Computed values

compound & space group & theory & result \\
\hline
trigonal RhSeCl & P3m1 & r2SCAN+rVV10 shifted to the HSE06 gap & ordinary refractive index at 589 nm 3.56; refractive index nc at 589 nm 2.95 \\
orthorhombic ordered Ba₀.₅Sr₀.₅Si₂ & Pnma & r2SCAN shifted to the HSE06 gap & index of refraction for a-polarized light (589 nm) 3.96; refractive index n along [010] at λ = 589 nm 4.62; refractive index nc at 589 nm 4.58 \\
tetragonal FeNa₂F₆ & I4/mmm & r2SCAN+U shifted to the HSE06 gap & ordinary refractive index at 589 nm 1.68; refractive index nc at 589 nm 1.88 \\
orthorhombic C₇H₇BrOS & P2₁2₁2₁ & r2SCAN+rVV10 shifted to the HSE06 gap & index of refraction for a-polarized light (589 nm) 1.61; refractive index n along [010] at λ = 589 nm 1.81; refractive index nc at 589 nm 2.00 \\
trigonal Zr₃SBr₇ & P3m1 & r2SCAN+rVV10 shifted to the HSE06 gap & ordinary refractive index at 589 nm 2.57; refractive index nc at 589 nm 2.30 \\
orthorhombic Pu₂AgKS₄ & Cmcm & r2SCAN shifted to the HSE06 gap & index of refraction for a-polarized light (589 nm) 2.32; refractive index n along [010] at λ = 589 nm 2.43; refractive index nc at 589 nm 2.68 \\
double perovskite CoSr₂TeO₆ & - & r2SCAN+U shifted to the HSE06 gap & principal refractive index at 589 nm (11° from b) 1.99; n(589 nm) nearly ⊥ ab 1.99; refractive index n at 13° from [100] (λ = 589 nm) 2.00 \\
monoclinic Pu₂CeSr₃N₆ & C2/m & r2SCAN shifted to the HSE06 gap & refractive index at 589 nm at 33° to the c axis 2.58; refractive index n at 47° from [100] (λ = 589 nm) 3.45; refractive index n along [010] at λ = 589 nm 3.77 \\
trigonal WRbAsO₆ & P312 & r2SCAN shifted to the HSE06 gap & ordinary refractive index at 589 nm 2.01; refractive index nc at 589 nm 1.84 \\
orthorhombic Li₂OHCl & Pnma & r2SCAN shifted to the HSE06 gap & index of refraction for a-polarized light (589 nm) 1.49; refractive index n along [010] at λ = 589 nm 1.49; refractive index nc at 589 nm 1.51 \\
monoclinic ordered CsGa₀.₅Al₀.₅Se₂ & C2 & r2SCAN+rVV10 shifted to the HSE06 gap & RI (589 nm, ⊥ bc plane) 2.11; refractive index n along [010] at λ = 589 nm 2.12; refractive index nc at 589 nm 2.22 \\
orthorhombic MgCeSr₂S₅ & Cmc2₁ & r2SCAN shifted to the HSE06 gap & index of refraction for a-polarized light (589 nm) 2.67; refractive index n along [010] at λ = 589 nm 2.68; refractive index nc at 589 nm 2.49 \\
Ba4BiAsO & Cmcm & r2SCAN+rVV10 shifted to the HSE06 gap & index of refraction for a-polarized light (589 nm) 3.42; refractive index n along [010] at λ = 589 nm 3.75; refractive index nc at 589 nm 3.37 \\
monoclinic K₃SrCO₇P & P2₁/m & r2SCAN shifted to the HSE06 gap & refractive index n along [010] at λ = 589 nm 1.52; refractive index n at 13° from [100] (λ = 589 nm) 1.57; refractive index at 589 nm at 12° to the c axis 1.58 \\
monoclinic GdTlSiS₄ & P2₁ & r2SCAN+rVV10 shifted to the HSE06 gap & refractive index n at 33° from [100] (λ = 589 nm) 2.48; refractive index n along [010] at λ = 589 nm 2.50; refractive index at 589 nm at 15° to the c axis 2.53 \\
tetragonal V₄SrK₂O₁₂ & P4/nbm & r2SCAN shifted to the HSE06 gap & ordinary refractive index at 589 nm 1.88; refractive index nc at 589 nm 1.95 \\
orthorhombic Cu₂BaTe₂ & Fddd & r2SCAN+rVV10 shifted to the HSE06 gap & index of refraction for a-polarized light (589 nm) 3.83; refractive index n along [010] at λ = 589 nm 3.74; refractive index nc at 589 nm 4.28 \\
monoclinic RhMnLa₂O₆ & C2/m & r2SCAN+U shifted to the HSE06 gap & refractive index at 589 nm nearly parallel to a* 2.56; refractive index n along [010] at λ = 589 nm 3.23; refractive index at 589 nm at 8° to the c axis 3.49 \\
MgI2·8H2O & Cmce & r2SCAN+rVV10 shifted to the HSE06 gap & index of refraction for a-polarized light (589 nm) 1.62; refractive index n along [010] at λ = 589 nm 1.66; refractive index nc at 589 nm 1.63 \\
KUNbO6 & Pnma & r2SCAN shifted to the HSE06 gap & index of refraction for a-polarized light (589 nm) 2.06; refractive index n along [010] at λ = 589 nm 2.10; refractive index nc at 589 nm 2.11 \\
monoclinic TaScMg₂N₄ & P2/m & r2SCAN shifted to the HSE06 gap & refractive index at 589 nm nearly parallel to a* 2.75; refractive index at 589 nm at 9° to the c axis 3.06; refractive index n along [010] at λ = 589 nm 3.11 \\
tetragonal Ti₃Ac₂Tl₂O₁₀ & I4/mmm & r2SCAN+rVV10 shifted to the HSE06 gap & ordinary refractive index at 589 nm 2.36; refractive index nc at 589 nm 2.38 \\
Cs4EuBr6 & R-3c & r2SCAN+rVV10 shifted to the HSE06 gap & ordinary refractive index at 589 nm 1.66; refractive index nc at 589 nm 1.67 \\
monoclinic RhAgBr₄ & C2/m & r2SCAN+rVV10 shifted to the HSE06 gap & refractive index at 589 nm at 35° to the c axis 2.80; refractive index n along [010] at λ = 589 nm 2.96; refractive index n at 23° from [100] (λ = 589 nm) 3.66 \\